Computed values

r2SCAN ΔSCF on r2SCAN+rVV10 geometries gives an O atom (bonded to O and Si of the surface) of adsorbed atomic O on dried a-SiO₂ with strained, exposed Si atoms and 1.4 free OH groups per nm² (coverage 0.69 × 10¹⁴ cm⁻²) (remark: its lab check passed, but had no case like this; one small patch, and a learned potential made the glass; the surface is metastable, as it has a lower form; a bond of the surface opens; less sure, as electrons probably drifted into a level that the hole pulls down) an O 1s binding energy (referenced to the vacuum level of the adsorbate-free surface, calibrated to one measured line) of 539.41 eV, an O 1s core-level shift with respect to the substrate line of 1.24 eV and an O 1s core-level shift from the substrate line (final-state part only) of -0.32 eV.
r2SCAN+rVV10//rev-vdW-DF2 gives the reaction C2H2* → 2 CH* on Ir(111) precovered with 7.8 CH per nm² (A = 1.03 nm²) (remark: the same calculation in rev-vdW-DF2 missed its lab check on clean surfaces' barriers; the barrier may be too high, as the path starts above the reactants' lowest state; the clean surface's value is doubtful) a TS energy shift, covered minus clean surface, gas-referenced of 1.41 eV.
r2SCAN + spin-orbit coupling predicts that Ru₂Si (Pnma) (remark: not checked against measurements) has a Sharvin conductance per unit area through the (111) plane of 0.611 ×10¹⁵ S/m² and an orientation-averaged ballistic conductance per unit area of 0.571 ×10¹⁵ S/m².
optB88-vdW//rev-vdW-DF2 gives CH₃CCH* → CH₃CC* + H* on Mo(111) (remark: not checked against measurements) a ΔE of reaction with adsorbates at infinite separation of -0.35 eV.
rev-vdW-DF2 predicts that SiBr3Cl adsorbed on Si-terminated TiSi(210) (axes b < c < a) has an adsorption-induced change in zero-point energy of 0.01 eV, a net atoms-in-molecules (AIM) charge of the adsorbate of -0.13 e, a ΔΦ_ads at an area of 0.97 nm² per adsorbate of -0.32 eV and a harmonic ν_max of the adsorbate of 553 cm-1.
r²SCAN gives the asymmetric 51.7° grain boundary (6 -8 5)/(2 0 -1) (Σ25) in fcc Cu a V_exc per unit area of 0.22 Å and a min. Cu-Cu interatomic distance, d_min of 2.32 Å.
r²SCAN gives an O atom (bonded to 1 In, 1 Ga and 2 Zn; 3.21 Å from the defect) at an O vacancy holding one H (charge +1; as H on metal; the missing O was bonded to 2 In and 1 Ga; nearest metals In at 2.0 Å, In at 2.2 Å, Ga at 2.9 Å, Ga at 3.1 Å and Zn at 3.2 Å) in amorphous InGaZnO₄ with a low mass density of 5.53 g cm⁻³ (remark: such values missed their lab check; a learned potential made the glass) a nuclear quadrupole coupling constant C_Q of ¹⁷O of -2.60 MHz and a ηQ of 0.69.
a collision-limit estimate on ωB97M-V//PBE0-D3(BJ) predicts that the gas-phase reaction BCl2(OiPr) → BCl2 + OiPr (remark: not checked against measurements) has an upper-limit estimate of log10(k∞ / s⁻¹) at T = 200 °C of -44.5, an upper-limit estimate of log10(k∞ / s⁻¹) at T = 300 °C of -33.3 and an upper-limit estimate of log10(k∞ / s⁻¹) at T = 400 °C of -25.5.